Calculated properties

Within r2SCAN, a Zn atom (neighbours O at 1.99, 2.08, 2.14 and 2.21 Å; H at 1.72 Å; nearest metal In at 3.05 Å; 1.72 Å from the defect) at an O vacancy holding one H (charge -1; as H on metal; the missing O was bonded to 2 Ga and 1 Zn; nearest metals Ga at 1.9 Å, Zn at 2.1 Å, Ga at 2.7 Å, Ga at 3.1 Å and Zn at 3.4 Å) in amorphous InGaZnO4 (remark: not checked against measurements; a learned potential made the glass; it may ionize in a larger cell; metals trap two of the electrons, and in HSE06 such forms are almost never as stable as charge +1; without the cell's charged background, about 0.2 eV higher per unit of positive charge; with the core hole its sign may differ) is found to have an initial-state contribution to the Zn 1s binding energy shift from the average over Zn atoms in the defect-free film of 0.25 eV and an initial-state chemical shift of the Zn 1s XPS binding energy from the same atom's defect-free value of 0.67 eV.